First-principles data

With transition-state theory on ωB97M-V//r2SCAN+rVV10, we obtain for the reaction OH* + Hacac → acac* + H2O (Hacac = acetylacetone (enol)) on β-Si3N4(0001) with 6.0 OH and 6.0 NH per nm² (1.50 nm² cell, gas at 10 Pa) (remark: not checked against measurements; the slab has a lower form) a Arrhenius activation energy of desorption of the gaseous product (250 °C) of 0.33 eV and a log10 of the rate constant of desorption of the gaseous product in s⁻¹ (250 °C) of 12.6.

With transition-state theory on r2SCAN+rVV10, we obtain for the reaction Ru(CO)3(tmm·H)* + H2 → Ru(CO)2(tmm·H)(H2)* + CO on amorphous Al2O3 with 7.2 OH per nm², carrying the product of O-H* + Ru(tmm)(CO)3 → O-Ru(CO)3(tmm·H)* (1.11 nm² cell, gas at 10 Pa) (remark: not checked against measurements; one patch of a glass that a learned potential made; the precursor's own reaction is doubtful; the slab has a lower form; with estimated vibrations) a Arrhenius activation energy of desorption of the gaseous product (250 °C) of 0.20 eV, a log10 of the prefactor of desorption of the gaseous product in s⁻¹ (250 °C) of 13.4 and a log10 of the rate constant of desorption of the gaseous product in s⁻¹ (250 °C) of 11.5.

Calculations on the reaction O-H* + HfCp2Cl2 → O-Hf(C5H5)2Cl* + HCl (HfCp2Cl2 = dichlorobis(cyclopentadienyl)hafnium) on methylated amorphous SiO2 with 2.8 Si-CH3/nm² and 1.4 OH/nm² (model of SiOCH) (1.45 nm² periodic slab, gas held at 10 Pa) with transition-state theory on rev-vdW-DF2//r2SCAN+rVV10 (remark: not checked against measurements; one patch of a glass that a learned potential made; the slab may have a lower form) yield a Arrhenius activation energy of desorption of the gaseous product (250 °C) of 0.33 eV and a log10 of the rate constant of desorption of the gaseous product in s⁻¹ (250 °C) of 12.1.

Calculations on the reaction Mo(C6H6)2 → Mo(C6H6)* + C6H6 on a-HfO2 (6.7 OH/nm²) (1.19 nm² periodic slab, gas held at 10 Pa) with transition-state theory on r2SCAN+rVV10 (remark: not checked against measurements; one patch of a glass that a learned potential made) yield a Arrhenius activation energy of desorption of the gaseous product (250 °C) of 0.44 eV, a log10 of the prefactor of desorption of the gaseous product in s⁻¹ (250 °C) of 15.1 and a log10 of the rate constant of desorption of the gaseous product in s⁻¹ (250 °C) of 10.8.